Simulation summary

AlB$_5$N$_6$ (No. 5), In on the B site (site 2 of 3), 1-in-20 replacement / SOGGA / calculated max. energy gap near E$_F$: 3.175 eV / calculated energy separation between the highest filled and lowest empty states: 3.175 eV
GaAl$_5$Sr (No. 99) / r²SCAN / heat of formation: -0.1 eV atom⁻¹
Ag2AlGaS4 (I-4) / PBEsol / hole effective mass (harmonic mean over directions): 0.525 m_0 / arithmetic mean of the Voigt and Reuss shear moduli: 21.53 GPa / isotropic Young's modulus in the Voigt–Reuss–Hill (VRH) scheme: 58.85 GPa / highest Γ-point phonon frequency of the simulation cell: 425.8 cm^-1 / mixing energy relative to AgGaS$_2$ and AgAlS$_2$ in the I$\bar{4}$2d structure: 1.350 meV atom⁻¹ / ν$_{VRH}$: 0.367
Co$_5$Ti (No. 65), (100)-oriented surface, 7.0 Å thin film / BEEF-vdW (remark: doubtful) / net spin moment: 1.1 μB per atom
Hf2ZrVS8 (P2/m), P substituting for S (next to 2 Hf and 1 V), 1 in 16 / r2SCAN+D3(BJ) / substitution energy: 2.1 eV
ZrSe$_2$I$_2$, Hf on the Zr site in a sheet, Hf doping level: 25% / LDA / electron affinity: 4.7 eV
MoN (molybdenum mononitride) (No. 159), Zn on the Mo site (site 1 of 2), 1-in-24 replacement / PBEsol / substitution energy: 2.0 eV
In$_2$Ba$_3$Ge$_2$ (No. 71) / r2SCAN+SOC / mean density of states in a window of roughly ±0.2 eV centred on E$_F$: 0.364 states/eV per atom
NbZrHf$_2$N$_4$ (No. 187), (11$\bar{2}$0)-oriented surface, 7.7 Å thin film / PBEsol / mean density of states in a window of roughly ±0.2 eV centred on E$_F$: 0.544 states/eV per atom
ZnBaSe$_2$ (No. 84) / HSE03+SOC / calculated direct band gap: 2.655 eV
V$_3$ZrN$_4$ (No. 221) / v2-sregTM / calculated band gap: 0.0 eV
Al$_5$Mn$_2$V (No. 139) / BEEF-vdW / calculated band gap: 0.0 eV
MoW$_3$Ta$_3$ (No. 160), neutral Ta vacancy defect (next to 2 Ta and 6 W), 28 atoms/cell / PBEsol / mean density of states in a window of roughly ±0.4 eV centred on E$_F$: 0.669 states/eV per atom
FePTe (P21/c), (001) surface, 8.2 Å film / r²SCAN / work function φ: 4.7 eV
hcp copper, Al on a lattice site, biaxial ε$_∥$ = +1.5% on (0001), doping level 1/36 / PBEsol (remark: doubtful) / mean density of states in a window of roughly ±0.4 eV centred on E$_F$: 0.335 states/eV per atom
CuTiSb (No. 139) / vdW-DF2 / average volume per atom: 19 Å3/atom